First-principles data

Task: estimate the r²SCAN on HSE06 geometries result for a Fe interstitial paired with substitutional Ge in diamond cubic Si in Fd-3m (charge +1, spin 3/2, about Cs symmetry, nucleus: Fe with 9 Si at 2.41 to 2.79 Å and 1 Ge at 2.83 Å, part of the defect and with the most spin).
Answer: net spin on the atom (in its Voronoi cell) 2.577 electrons

Q: What does r²SCAN on HSE06 geometries give for a missing C atom paired with a Ti atom occupying a Si lattice site in 4H-SiC in P63mc (4H polytype, charge +1, spin 1/2, on the hexagonal site of C and the quasi-cubic site of Si, about Cs symmetry, nucleus: Si with 4 C at 1.89 to 1.91 Å, 3.37 Å from the atom with the most spin)?
A: The net spin on the atom (in its Voronoi cell) is 0.004 electrons.

Q: What does r²SCAN on HSE06 geometries give for a Mo interstitial in monoclinic HfO2 (charge -1, spin 1/2, about C1 symmetry, nucleus: Hf with 7 O at 2.12 to 2.27 Å and 1 Mo at 2.53 Å, 2.53 Å from the atom with the most spin)?
A: The net spin on the atom (in its Voronoi cell) is -0.011 electrons.